Co5Cu (P2/m) by PET-OMat-S (machine-learned potential) => shear modulus (Hill average) 82.62 GPa, Young's modulus (Hill average) 215.0 GPa, Poisson's ratio (Hill average) 0.301, longitudinal speed of sound in a polycrystal 5.678 km/s, transverse speed of sound in a polycrystal 3.029 km/s, elastic Debye temperature 452.9 K
Pt2NiAl3 (P4/mmm) by r2SCAN => density 10.84 g/cm³, mean distance to the nearest neighbour 2.580 Å, lattice constant a 2.989 Å, lattice constant c 9.085 Å, mean distance from the Pt site to its 14 nearest neighbours 2.803 Å
Sr2TeCl2 (P-3m1), at the lattice parameters of Ca2TeCl2 by r²SCAN+D3(BJ) => bulk modulus 66 GPa
RbKHgSb (P-3m1) by WC => density of states within about 0.2 eV of the Fermi level 0.467 states/eV per atom
AuPd2In2 (I4mm) by optB88-vdW => computed band gap 0.0 eV
ScBiO3 (Cc), at 10 GPa by vdW-DF => computed band gap 2.6 eV
Fe5Si (P4/mmm) by HSE06 => volume 12 Å³ per atom
Ni2S3 (R-3) by HSE06 => density of states within about 0.2 eV of the Fermi level 0.464 states/eV per atom
YbPt5 (P6/mmm) by PET-OMat-S (machine-learned potential) => lowest optical phonon at the zone centre (negative if imaginary) -27.51 cm⁻¹
MoCuAl2 (P4/mmm) by PBEsol => reflectance at 589 nm 48.21 %, refractive index at 589 nm 3.284, extinction coefficient at 589 nm 2.648, refractive index at 193 nm 2.030, extinction coefficient at 193 nm 2.494
Cs2LuInI6 (P4/mmm) by MACE-MPA-0 (machine-learned potential) => formation energy -1.3 eV per atom
Ir3AlCu2 (P4mm) by r2SCAN => volume 13 Å³ per atom
ordered SrS0.2Se0.8 (Immm) by PBEsol (remark: doubtful) => electron effective mass 0.38 electron masses
HfTi2Fe3Rh3Ga3 (Imm2), at the lattice parameters of HfTi2Fe3Co3Ga3 by PBEsol => density of states within about 0.4 eV of the Fermi level 0.229 states/eV per atom
ordered Hf2In0.5Ga0.5 (Cmmm), uniaxial strain ∥ [010]: +2.4%, transverse dimensions constant by r2SCAN => mean distance to the nearest neighbour 2.999 Å, shortest distance from In to its first shell of neighbours 2.999 Å, longest distance from In to its first shell of neighbours 3.002 Å
CaV2O6 (P-31m) by RPA@r²SCAN => formation energy -2.6 eV per atom; vs measured: CaV2O6 (C2/m): formation enthalpy -2330 kJ/mol, or -2.683 eV/atom (298 K)
YSc4GaN6 (P3m1), on the lattice of YSc4InN6 by PBEsol => computed band gap 0.3 eV
Y2Pd6In (P-3m1) by SevenNet-0 (machine-learned potential) (remark: without LO-TO splitting) => highest zone-center phonon 213 cm⁻¹
Zr3Au (P4/mmm) by LDA => density of states within about 0.2 eV of the Fermi level 0.780 states/eV per atom, mean Fermi velocity 2.943 10⁵ m/s
Ca2Au4Zn3Ga (P-4m2), uniaxial [110] strain of -3% by r2SCAN => lattice constant a 4.196 Å, lattice constant c 11.28 Å, density 9.487 g/cm³, mean distance to the nearest neighbour 2.685 Å, shortest distance from Zn to its first shell of neighbours 2.522 Å, longest distance from Zn to its first shell of neighbours 2.629 Å
VCo (Pm-3m), +3% uniaxial strain along [111], other dimensions held by r2SCAN => uniaxial stress, positive in tension 9.980 GPa
PtAg3Cu4 (Pmm2), +1.5% equibiaxial strain in (010) by r2SCAN => lattice constant a 3.907 Å, lattice constant b 3.891 Å, lattice constant c 7.535 Å, density 11.21 g/cm³, mean distance to the nearest neighbour 2.658 Å, shortest distance from Pt to its first shell of neighbours 2.637 Å
CaTcF6 (Fm-3m) by WC => energy relative to the P312 structure 30.45 meV/atom
HfO2 (Pca2_1) by HSE06 => formation energy -3.7 eV per atom; vs measured: HfO2 (phase not stated): formation enthalpy -1113.5 kJ/mol, or -3.8469 eV/atom (298 K)